Calculated properties

formula & space group & case & method & result \\
\hline
hexagonal barium nickel germanide (BaNi2Ge) & P63/mmc & - & DFT (PBEsol) & volume per atom 19.9 Å^3/atom \\
rhombohedral Sc-Fe-Ir compound Sc2Fe3Ir & R-3m & 120° magnetic order & DFT-LDA & net magnetic moment μ 0.00 Bohr magnetons per atom \\